{"formula": "monoclinic hafnia", "sg": "P2₁/c, monoclinic", "case": "Al_{Hf}–Lu_{Hf} center, charge -1, spin 1/2, about C1 symmetry, nucleus: O with 3 Hf at 2.10 to 2.15 Å and 1 O at 2.18 Å, 2.18 Å from the atom with the most spin", "xc": "HSE", "remark": "this charge is never the stable one", "isotropic hyperfine parameter a for ¹⁷O [MHz]": -70.4, "A_dip(¹⁷O) (A∥ = A_iso + 2A_dip) [MHz]": -67.4, "nuclear quadrupole coupling constant of ¹⁷O [MHz]": -5.70, "EFG asymmetry parameter η": 0.27, "Voronoi spin population of the atom [electrons]": 0.407, "s-orbital spin population in the atom's PAW sphere [electrons]": 0.011}
{"formula": "cubic yttria", "sg": "Ia3̄, cubic", "case": "Al_{Y}–Oᵢ center, charge +1, spin 1/2, on the Y site with 6 O at a mean 2.28 Å, about C1 symmetry, nucleus: O with 3 Y at 2.25 to 2.34 Å and 1 O at 2.52 Å, with the most spin", "xc": "PBEsol on HSE06 geometries", "remark": "this charge is never the stable one", "isotropic hyperfine parameter a for ¹⁷O [MHz]": -21.5, "A_dip(¹⁷O) (A∥ = A_iso + 2A_dip) [MHz]": -80.9, "nuclear quadrupole coupling constant of ¹⁷O [MHz]": -8.87, "Voronoi spin population of the atom [electrons]": 0.552}
{"formula": "baddeleyite (zirconium dioxide)", "case": "Co_{Zr}, charge +2, spin 5/2, about C1 symmetry, nucleus: O with 1 Co at 1.73 Å and 2 Zr at 2.26 Å, 1.73 Å from the atom with the most spin", "xc": "DD-PBE0 on HSE06 geometries", "remark": "a lower, rearranged state exists; the ground state is unsure", "isotropic hyperfine parameter a for ¹⁷O [MHz]": -8.45, "A_dip(¹⁷O) (A∥ = A_iso + 2A_dip) [MHz]": -6.93, "nuclear quadrupole coupling constant of ¹⁷O [MHz]": -3.71, "Voronoi spin population of the atom [electrons]": 0.369}
{"formula": "ordered Hf₀.₅Zr₀.₅O₂", "sg": "Pc, monoclinic", "case": "Cr_{Hf}, polar orthorhombic phase, Hf and Zr in alternate (001) planes, charge 0, spin 1, about C1 symmetry, nucleus: O with 1 Cr at 2.12 Å, 2 Zr at 2.14 to 2.34 Å and 1 Hf at 2.25 Å, 2.12 Å from the atom with the most spin", "xc": "HSE", "isotropic hyperfine parameter a for ¹⁷O [MHz]": 2.22, "A_dip(¹⁷O) (A∥ = A_iso + 2A_dip) [MHz]": 1.49, "nuclear quadrupole coupling constant of ¹⁷O [MHz]": -1.80, "EFG asymmetry parameter η": 0.71, "Voronoi spin population of the atom [electrons]": 0.004, "s-orbital spin population in the atom's PAW sphere [electrons]": -0.001}
{"formula": "MgO (magnesium oxide)", "case": "Cd_{Mg}, charge +1, spin 1/2, about D2h symmetry, nucleus: O with 5 Mg at 2.12 to 2.16 Å and 1 Cd at 2.14 Å, with the most spin, mean of 2 alike", "xc": "HSE", "isotropic hyperfine parameter a for ¹⁷O [MHz]": -27.7, "A_dip(¹⁷O) (A∥ = A_iso + 2A_dip) [MHz]": -37.2, "nuclear quadrupole coupling constant of ¹⁷O [MHz]": -5.81, "EFG asymmetry parameter η": 0.00, "Voronoi spin population of the atom [electrons]": 0.224, "s-orbital spin population in the atom's PAW sphere [electrons]": 0.005}
{"formula": "theta-aluminum oxide", "case": "Ga_{Al}–Mg_{Al} center, charge 0, spin 1/2, on the Al site with 4 O at a mean 1.77 Å and the Al site with 6 O at a mean 1.93 Å, about C1 symmetry, nucleus: O with 2 Al at 1.72 to 1.73 Å and 1 Mg at 1.96 Å, 2.87 Å from the atom with the most spin", "xc": "r2SCAN on HSE06 geometries", "remark": "HSE06, which gave the structure, may spread the hole too far; in a test radical the isotropic part was over 25% off the all-electron value", "isotropic hyperfine parameter a for ¹⁷O [MHz]": -8.45, "A_dip(¹⁷O) (A∥ = A_iso + 2A_dip) [MHz]": -9.89}